r²SCAN+rVV10//rev-vdW-DF2 gives CH3NCH2 adsorbed on Mo(110) (remark: the same calculation in rev-vdW-DF2 missed its lab check on binding energies) a harmonic free energy of adsorption at 10 Pa (200 °C) of -1.61 eV, a harmonic free energy of adsorption at 10 Pa (300 °C) of -1.34 eV and a harmonic free energy of adsorption at 10 Pa (400 °C) of -1.07 eV.

r²SCAN+rVV10//rev-vdW-DF2 gives Ru(acac)3 on Ru(10-15) (acac: acetylacetonate) (remark: the same calculation in rev-vdW-DF2 missed its lab check on binding energies) a harmonic free energy of adsorption at 10 Pa (200 °C) of -4.68 eV, a harmonic free energy of adsorption at 10 Pa (300 °C) of -4.31 eV and a harmonic free energy of adsorption at 10 Pa (400 °C) of -3.93 eV.